Simulation summary

* Tl4YNp3S8 [R-3m, #166]: r2SCAN+rVV10 electron effective mass m_n* (density of states) 2.2 m₀, conduction-band effective DOS at 300 K 8.1e+19 cm⁻³, separation between the lowest conduction band and the next one of the same spin 0.00 eV, hole mass 1.3 m₀, valence band DOS mass 2.8 m₀, effective density of states in the valence band at 300 K 1.2e+20 cm⁻³
* MgZnMnSiO6 [Cmce, #64]: r2SCAN+U electron effective mass m_n* (density of states) 2.8 m₀, conduction-band effective DOS at 300 K 1.2e+20 cm⁻³, separation between the lowest conduction band and the next one of the same spin 0.00 eV, energy separation to the opposite-spin conduction band minimum 1.56 eV, hole mass 16 m₀, valence band DOS mass 13 m₀